Simulation summary

[rMS-RPBEl] Al3CoSn2Y3(10-10) surface (space group P-62m), 12.4 Å thick film: work function = 3.29 eV